Calculated properties

| crystal | symmetry | system | theory | remark | result |
|---|---|---|---|---|---|
| tetragonal V₄WRu | #123 | - | r2SCAN+SOC | - | density of states within about 0.2 eV of the Fermi energy 0.578 states/eV per atom |
| In2PAs | P3m1 | neutral As vacancy (site 3 of 4), 48-atom cell | DSH | doubtful | calculated largest spacing between adjacent energy levels near the Fermi level 0.334 eV; net spin magnetic moment per cell 1 Bohr magnetons |
| tetragonal TiIrRhGa | #119 | neutral gallium vacancy (VGa), simulation box of 32 atoms | MVS | - | density of states within about 0.4 eV of the Fermi energy 0.340 states/eV per atom |
| Hg2PCl2 | C2/m | C substituting for P, 1 in 6 | DFT-r2SCAN | - | cell parameter a 8.696 angstrom; cell parameter along the b axis 7.857 angstrom; c-axis length 7.663 angstrom; ⟨d⟩ from the doped site to its 4 NNs 2.079 angstrom; volume change per atom -3.297 % |
| antifluorite dimagnesium carbide | - | (111) facet, 18.8-Å-thick slab | DFT-r2SCAN | - | surface energy γ 0.97 J/m2 |
| orthorhombic MgYGaS₄ | #74 | neutral magnesium-on-gallium antisite defect (MgGa), 28-atom cell, chemical potentials of the pure elements | DFT (LDA) | doubtful: it includes the strain energy of another functional's geometry | ΔE_f -0.46 eV |
| monoclinic silicon ditelluride (SiTe₂) | #14 | - | HSE06+D3 | - | mean spacing of neighbouring layers 6.806 angstrom |
| tetragonal SnCdSe₂ | #123 | (110) facet, 8.7-Å-thick slab | DFT-PBEsol | - | surface energy γ 0.31 J/m2 |
| tetragonal BaCa₃Ag₄Se₂Te₂F₄ | #107 | - | DFT-HSE06 | - | calculated energy band gap 1.86 eV |
| alpha-B | R-3m | Be substituting for B (6-fold site), 1 in 48 | DFT-r2SCAN | - | cell parameter a 4.896 angstrom; c-axis length 12.61 angstrom; ⟨d⟩ from the doped site to its 6 NNs 1.841 angstrom; volume change per atom 0.886 % |
| orthorhombic Ca₄AuAgN₂ | #38 | (010) facet, 5.3-Å-thick slab | r2SCAN+D3(BJ)-ATM | - | surface energy γ 1.39 J/m2 |
| cubic Ti₈Mo₄Ni₃Rh | #221 | - | MS-PBEl | - | density of states within about 0.4 eV of the Fermi energy 0.562 states/eV per atom |